Computed values

overall reaction Ni(PF3)4(g) + 2 SiH2I2(g) = NiSi2(s) + 4 PF3(g) + 4 HI(g) / optB88-vdW//rev-vdW-DF2 (remark: this method missed its lab check, putting depositions too far uphill) / thermodynamic driving force as ΔG of reaction at 200 °C, each gas at 1 bar -0.29 eV
the reaction 1/2 [RhCl(CO)2]2(g) + 1/6 B2H6(g) → Rh(s) + 1/3 BCl3(g) + 2 CO(g) + 1/2 H2(g) / r2SCAN+rVV10//rev-vdW-DF2 (remark: this method missed its lab check, putting depositions too far uphill) / thermodynamic driving force as ΔG of reaction at 200 °C, each gas at 1 bar -0.20 eV / thermodynamic driving force as ΔG of reaction at 300 °C, each gas at 1 bar -0.49 eV
conversion of one Mo(PF3)6(g) with 9 CH3OH(g) to Mo(s), releasing 9 CO(g), 6 PH3(g) and 18 HF(g) / rev-vdW-DF2 (remark: this method missed its lab check, putting depositions too far uphill) / thermodynamic driving force as ΔG of reaction at 400 °C, each gas at 1 bar -0.13 eV
RuH2(PF3)4(g) + 4 O3(g) -> Ru(s) + 4 POF3(g) + H2(g) + 4 O2(g) / rev-vdW-DF2 (remark: this method missed its lab check, putting depositions too far uphill) / thermodynamic driving force as ΔG of reaction at 200 °C, each gas at 1 bar -16.75 eV / thermodynamic driving force as ΔG of reaction at 300 °C, each gas at 1 bar -17.27 eV / thermodynamic driving force as ΔG of reaction at 400 °C, each gas at 1 bar -17.78 eV